Computed values

Ti4Hf2CN (P-3m1) | r2SCAN meta-GGA | formation enthalpy -0.76 eV atom⁻¹
ordered Hf0.5Zr0.5C (P4/mmm, no. 123) | DFT (PBE) | formation enthalpy -0.97 eV atom⁻¹
Pb4SnSe5 (I4/mmm) | DFT (PBEsol) | formation enthalpy -0.52 eV atom⁻¹
TiTaSi4 (Amm2, no. 38) | r2SCAN meta-GGA (remark: doubtful: it includes the strain energy of another functional's geometry) | formation enthalpy -0.39 eV atom⁻¹
BaTiAg2Sb4 (P4mm, no. 99) | DFT-LDA | formation enthalpy -0.34 eV atom⁻¹
Ca3Ni3Cu5Sn4 (P63mc, no. 186) | DFT (PBE) | formation enthalpy -0.31 eV atom⁻¹
Ba2FeTaO6 (P4/mmm) | MS2 (remark: not the ground state; doubtful: it includes the strain energy of another functional's geometry) | formation enthalpy -2.75 eV atom⁻¹
B1-molybdenum mononitride (Fm-3m, no. 225) | r2SCAN meta-GGA (remark: doubtful: it includes the strain energy of another functional's geometry) | formation enthalpy -0.08 eV atom⁻¹ [measured: MoN (phase not stated): formation enthalpy = -17 kcal/mol]